transition-state theory on ωB97M-V//r2SCAN+rVV10 gives the reaction [C2H3O2]* + HfCpCl3 → Cl* + [C2H3O2]Hf(C5H5)Cl2* (HfCpCl3 = trichloro(cyclopentadienyl)hafnium) at a full inhibitor layer of acetic acid (bound by AcOH + OH* → C2H3O2* + H2O; 6.7 per nm²), less one molecule per cell, on a-HfO2 slab with 6.7 surface OH per nm² (at a gas pressure of 10 Pa, in a 1.19 nm² simulation cell) (remark: not checked against measurements; an unconfirmed saddle; one patch of a glass that a learned potential made; other bonds change too; the product can fall back, so it assumes a further step that takes 1 s; with estimated vibrations) a log10 of the net rate per site in s⁻¹, ignoring competing reactions (150 °C) of -9.8, a log10 of the net rate per site in s⁻¹, ignoring competing reactions (250 °C) of -9.7 and a log10 of the net rate per site in s⁻¹, ignoring competing reactions (350 °C) of -10.5.